crystal & space group & method & highest longitudinal-optic (LO) polar mode frequency [cm-1] \\
\hline
Ba2YAg5S6 & C2/m & r²SCAN & 334 \\
B1 Ca1 La1 O4 & Pnma, orthorhombic & r²SCAN & 1323 \\